DFT results

[r2SCAN] ZnRu₅Nb₂B₂ (P4/mbm): electrons per atom (filled shells, B 2p) = 2.4, band centre from the Fermi level (filled shells, B 2p) = -4.34 eV
[r2SCAN] ZnZrSi (P6̄m2): electrons per atom (filled shells, Zr 4d) = 3.5, band centre from the Fermi level (filled shells, Zr 4d) = -2.44 eV, electrons per atom (filled shells, Zn 3d) = 9.9, band centre from the Fermi level (filled shells, Zn 3d) = -8.32 eV, electrons per atom (filled shells, Si 3p) = 3.5, band centre from the Fermi level (filled shells, Si 3p) = -3.76 eV
[r2SCAN+rVV10] C8H16CuN6O7 (P-1): electrons per atom (filled shells, Cu 3d) = 9.3, band centre from the valence band top (filled shells, Cu 3d) = -2.46 eV, electrons per atom (filled shells, C 2p) = 2.5, band centre from the valence band top (filled shells, C 2p) = -5.61 eV, electrons per atom (filled shells, O 2p) = 4.8, band centre from the valence band top (filled shells, O 2p) = -4.45 eV
[r2SCAN] Sr8PtAg2 (C2/m): electrons per atom (filled shells, Pt 5d) = 9.6, band centre from the Fermi level (filled shells, Pt 5d) = -3.18 eV, electrons per atom (filled shells, Ag 4d) = 9.9, band centre from the Fermi level (filled shells, Ag 4d) = -5.09 eV
[r2SCAN] Nd3Cu4Sn4 (Immm): electrons per atom (filled shells, Sn 5p) = 3.1, band centre from the Fermi level (filled shells, Sn 5p) = -2.42 eV
[r2SCAN] K2Pd3As (R-3m): electrons per atom (filled shells, As 4p) = 3.9, band centre from the Fermi level (filled shells, As 4p) = -3.17 eV
[r2SCAN] Ca₆N₃Br₂F (P3̄m1): electrons per atom (filled shells, N 2p) = 4.9, band centre from the valence band top (filled shells, N 2p) = -0.40 eV, electrons per atom (filled shells, Br 4p) = 5.7, band centre from the valence band top (filled shells, Br 4p) = -3.90 eV, electrons per atom (filled shells, F 2p) = 5.8, band centre from the valence band top (filled shells, F 2p) = -5.98 eV
[r2SCAN+U+rVV10] TiGa₂F₆ (C2/m): electrons per atom (filled shells, Ga 4s) = 1.8, band centre from the valence band top (filled shells, Ga 4s) = -1.61 eV, electrons per atom (filled shells, Ga 4p) = 0.5, band centre from the valence band top (filled shells, Ga 4p) = -3.71 eV, electrons per atom (filled shells, Ti 3d) = 1.7, band centre from the valence band top (filled shells, Ti 3d) = -5.47 eV
[r2SCAN] RuAgZn (P4/nmm): electrons per atom (filled shells, Ru 4d) = 7.4, band centre from the Fermi level (filled shells, Ru 4d) = -2.88 eV, electrons per atom (filled shells, Ag 4d) = 9.9, band centre from the Fermi level (filled shells, Ag 4d) = -5.05 eV, electrons per atom (filled shells, Zn 3d) = 10, band centre from the Fermi level (filled shells, Zn 3d) = -7.43 eV
[r2SCAN+rVV10] silicon(IV) selenide (P2₁/c): electrons per atom (filled shells, Si 3p) = 2.3, electrons per atom (filled shells, Se 4p) = 4.4, band centre from the valence band top (filled shells, Se 4p) = -2.22 eV
[r2SCAN+rVV10] SbTe₂Se₆ (C2/m): electrons per atom (filled shells, Se 4p) = 4.4, band centre from the Fermi level (filled shells, Se 4p) = -2.75 eV
[r2SCAN] PdErP (Pnma): electrons per atom (filled shells, Er 5d) = 2.2, electrons per atom (filled shells, Pd 4d) = 9.3, band centre from the Fermi level (filled shells, Pd 4d) = -3.83 eV, electrons per atom (filled shells, P 3p) = 3.8, band centre from the Fermi level (filled shells, P 3p) = -4.15 eV
[r2SCAN] CoCe₂BaS₅ (I4/mcm): electrons per atom (filled shells, Ba 5p) = 6.0, band centre from the valence band top (filled shells, Ba 5p) = -13.38 eV, electrons per atom (filled shells, Ce 5d) = 1.8, electrons per atom (filled shells, Ce 4f) = 1.2, band centre from the valence band top (filled shells, Ce 4f) = -0.33 eV, electrons per atom (filled shells, Co 3d) = 7.4
[r2SCAN+rVV10] Sn₃Y₈Te₄S (R3̄m): electrons per atom (filled shells, Y 4d) = 2.0, band centre from the Fermi level (filled shells, Y 4d) = -2.97 eV, electrons per atom (filled shells, Sn 5s) = 1.3, band centre from the Fermi level (filled shells, Sn 5s) = -7.56 eV, electrons per atom (filled shells, Sn 5p) = 3.2, band centre from the Fermi level (filled shells, Sn 5p) = -1.88 eV
[r2SCAN] InCdLiF₆ (P4₂nm): electrons per atom (filled shells, F 2p) = 5.7, band centre from the valence band top (filled shells, F 2p) = -1.64 eV
[r2SCAN+rVV10] Ho2Te3 (Fddd): electrons per atom (filled shells, Ho 5d) = 1.9, electrons per atom (filled shells, Te 5s) = 1.7, band centre from the valence band top (filled shells, Te 5s) = -10.57 eV, electrons per atom (filled shells, Te 5p) = 4.6, band centre from the valence band top (filled shells, Te 5p) = -2.13 eV
[r2SCAN] Ga₃Zr₇Hf₃Sb₃ (P6̄2m): electrons per atom (filled shells, Hf 5d) = 3.1, band centre from the Fermi level (filled shells, Hf 5d) = -1.97 eV, electrons per atom (filled shells, Zr 4d) = 3.1, band centre from the Fermi level (filled shells, Zr 4d) = -1.82 eV, electrons per atom (filled shells, Ga 4s) = 1.2, band centre from the Fermi level (filled shells, Ga 4s) = -6.58 eV
[r2SCAN+U+rVV10] (NH4)3KCu2Cl8·4H2O (P-4): electrons per atom (filled shells, K 3p) = 6.0, band centre from the valence band top (filled shells, K 3p) = -11.70 eV, electrons per atom (filled shells, Cu 3d) = 9.2, band centre from the valence band top (filled shells, Cu 3d) = -3.37 eV, electrons per atom (filled shells, O 2p) = 5.1, band centre from the valence band top (filled shells, O 2p) = -4.84 eV
[r2SCAN+rVV10] Na₄P₂Se₆ (Cmce): electrons per atom (filled shells, P 3p) = 3.1, electrons per atom (filled shells, Se 4p) = 4.7, band centre from the valence band top (filled shells, Se 4p) = -1.72 eV
[r2SCAN+U+rVV10] RhCo₂Cl₈ (C2/m): electrons per atom (filled shells, Co 3d) = 7.2, band centre from the Fermi level (filled shells, Co 3d) = -3.16 eV, electrons per atom (filled shells, Rh 4d) = 7.4, band centre from the Fermi level (filled shells, Rh 4d) = -2.98 eV, electrons per atom (filled shells, Cl 3p) = 5.4, band centre from the Fermi level (filled shells, Cl 3p) = -2.52 eV
[r2SCAN] Mg6PdSn (P4/mmm): electrons per atom (filled shells, Pd 4d) = 9.7, band centre from the Fermi level (filled shells, Pd 4d) = -3.16 eV, electrons per atom (filled shells, Sn 5s) = 1.8, band centre from the Fermi level (filled shells, Sn 5s) = -7.53 eV, electrons per atom (filled shells, Sn 5p) = 4.2, band centre from the Fermi level (filled shells, Sn 5p) = -2.77 eV
[r2SCAN+U] NbTaCu₃O₈ (P1): electrons per atom (filled shells, Cu 3d) = 9.2, band centre from the valence band top (filled shells, Cu 3d) = -3.32 eV, electrons per atom (filled shells, Ta 5d) = 2.3, band centre from the valence band top (filled shells, Ta 5d) = -3.99 eV, electrons per atom (filled shells, Nb 4d) = 2.5, band centre from the valence band top (filled shells, Nb 4d) = -4.02 eV
[r2SCAN] PtMo₄Ta₅ (P4/mmm): electrons per atom (filled shells, Ta 5d) = 3.9, band centre from the Fermi level (filled shells, Ta 5d) = -2.44 eV, electrons per atom (filled shells, Mo 4d) = 5.3, band centre from the Fermi level (filled shells, Mo 4d) = -2.17 eV, electrons per atom (filled shells, Pt 5d) = 8.8, band centre from the Fermi level (filled shells, Pt 5d) = -4.54 eV
[r2SCAN] InNi₉Sb₂ (P4/mmm): electrons per atom (filled shells, Sb 5s) = 1.6, band centre from the Fermi level (filled shells, Sb 5s) = -11.03 eV, electrons per atom (filled shells, Sb 5p) = 3.5, band centre from the Fermi level (filled shells, Sb 5p) = -5.51 eV
[r2SCAN] YMgPt2P2 (P63/mmc): electrons per atom (filled shells, Y 4d) = 2.2, band centre from the Fermi level (filled shells, Y 4d) = -3.25 eV, electrons per atom (filled shells, Pt 5d) = 9.0, band centre from the Fermi level (filled shells, Pt 5d) = -4.08 eV, electrons per atom (filled shells, P 3p) = 3.9, band centre from the Fermi level (filled shells, P 3p) = -4.27 eV
[r2SCAN] TlMgGaF6 (Imma): electrons per atom (filled shells, Ga 4p) = 0.6, band centre from the valence band top (filled shells, Ga 4p) = -3.42 eV, electrons per atom (filled shells, F 2p) = 5.7, band centre from the valence band top (filled shells, F 2p) = -1.85 eV
[r2SCAN] Mo₆DySe₈ (R3̄): electrons per atom (filled shells, Dy 5d) = 1.7, electrons per atom (filled shells, Mo 4d) = 5.2, band centre from the Fermi level (filled shells, Mo 4d) = -2.46 eV, electrons per atom (filled shells, Se 4p) = 4.4, band centre from the Fermi level (filled shells, Se 4p) = -3.58 eV
[r2SCAN] Ga₃MnCa₃Ge₂ (P6̄2m): electrons per atom (filled shells, Mn 3d) = 5.5, band centre from the Fermi level (filled shells, Mn 3d) = -3.10 eV, electrons per atom (filled shells, Ga 4s) = 1.3, band centre from the Fermi level (filled shells, Ga 4s) = -6.05 eV, electrons per atom (filled shells, Ga 4p) = 2.5, band centre from the Fermi level (filled shells, Ga 4p) = -2.64 eV
[r2SCAN] Y4AsS2 (C2/m): electrons per atom (filled shells, S 3p) = 4.6, band centre from the Fermi level (filled shells, S 3p) = -5.16 eV
[r2SCAN] ordered Hf₀.₂₅Zr₀.₇₅Fe₂ (R3m): electrons per atom (filled shells, Hf 5d) = 3.1, band centre from the Fermi level (filled shells, Hf 5d) = -2.38 eV, electrons per atom (filled shells, Zr 4d) = 3.2, band centre from the Fermi level (filled shells, Zr 4d) = -2.34 eV, electrons per atom (filled shells, Fe 3d) = 6.7, band centre from the Fermi level (filled shells, Fe 3d) = -2.56 eV
[r2SCAN] La2Cu7Al3 (P2/m): electrons per atom (filled shells, La 5d) = 2.6, band centre from the Fermi level (filled shells, La 5d) = -2.33 eV, electrons per atom (filled shells, La 4f) = 0.2, band centre from the Fermi level (filled shells, La 4f) = -2.12 eV, electrons per atom (filled shells, Cu 3d) = 9.7, band centre from the Fermi level (filled shells, Cu 3d) = -3.21 eV
[r2SCAN] ScCu2Sn2 (I4/mmm): electrons per atom (filled shells, Sc 3d) = 1.9, band centre from the Fermi level (filled shells, Sc 3d) = -1.82 eV, electrons per atom (filled shells, Cu 3d) = 9.8, band centre from the Fermi level (filled shells, Cu 3d) = -3.54 eV, electrons per atom (filled shells, Sn 5s) = 1.4, band centre from the Fermi level (filled shells, Sn 5s) = -8.34 eV